[LAK on r²SCAN geometries] amorphous In-Ga-O with In:Ga = 1:2, O atom (bonded to 3 In and 1 Ga at 2.07 to 2.25 Å), defect-free, melt-quenched sample 3 (remark: such values missed their lab check; a learned potential made the glass): quadrupole coupling C_Q of ¹⁷O = 1.92 MHz
[r²SCAN+rVV10] a single S adatom on bare TaC(100): distance to the nearest Ta atom (at the easiest hop's saddle) = 2.33 Å, height above the clean surface's outermost atom (at the easiest hop's saddle) = 2.17 Å, Bader charge (at the easiest hop's saddle) = -0.88 e, magnitude of its Hirshfeld spin moment (at the easiest hop's saddle) = 0.00 μB